Computed values

compound  space group  case  method  remark  Huang–Rhys factor S for relaxation in charge state 0 from the geometry of charge state -1
monoclinic ZrO2  P21/c  Sr on Zr's site, net spin 0 μB at charge 0 and 1 μB at charge -1, in a metastable form at charge -1  HISS  one charge is never the lowest (negative U); one vibration describes it poorly; from an extrapolated curve; such values missed their lab check  49